Simulation summary

[r2SCAN+rVV10] Al3Ga5N4P4 [Pm, No. 6]: computed HOMO-LUMO gap = 0.000 eV
[HSE] SnZnPSb [I212121, No. 24], oxygen at the phosphorus position (OP), 1 of 8 replaced: computed HOMO-LUMO gap = 0.000 eV
[DFT-LDA] bismuth monotelluride [P-3m1, No. 164], gold at the bismuth position (AuBi) (site 2 of 3), 1 of 18 replaced: computed HOMO-LUMO gap = 0.000 eV
[r²SCAN] BiFe2NaO6 [R3, No. 146]: computed HOMO-LUMO gap = 0.116 eV
[PBEsol0] Nb2Cu3O8 [P-1, No. 2], beryllium at the copper position (BeCu) (site 1 of 2), 1 of 6 replaced (remark: not the ground state): computed HOMO-LUMO gap = 3.484 eV, net spin magnetisation per cell = 5 Bohr magnetons, largest local magnetic moment (spin contribution) = 0.750 Bohr magnetons
[HISS] VLi2GeO5 [P4/nmm, No. 129]: computed HOMO-LUMO gap = 4.954 eV, largest local magnetic moment (spin contribution) = 0.777 Bohr magnetons
[GGA-PBEsol] In7P6Sb [R3m, No. 160], neutral interstitial phosphorus (P_i), simulation box of 42 atoms: computed HOMO-LUMO gap = 0.000 eV
[PBEsol0] monoclinic sodium hydroxide, neutral vacant hydrogen site (VH), simulation box of 24 atoms: computed HOMO-LUMO gap = 3.589 eV, net spin magnetisation per cell = 1 Bohr magnetons, largest local magnetic moment (spin contribution) = 0.733 Bohr magnetons